* Co₂CrFe [I4̄m2]: MEAM (force field) (remark: without LO-TO splitting) top zone-centre optical mode 262 cm⁻¹
* CoNi₆Pt₅ [Immm]: EAM (force field) (remark: without LO-TO splitting) top zone-centre optical mode 260 cm⁻¹